Calculated properties

rhombohedral Al2O6SrZr (R32, rhombohedral), at p = 3 GPa by HSE06 → calculated smallest direct gap 5.054 eV
trigonal AlN3Sc2 (P-3m1, trigonal) by HSEsol → calculated smallest direct gap 2.971 eV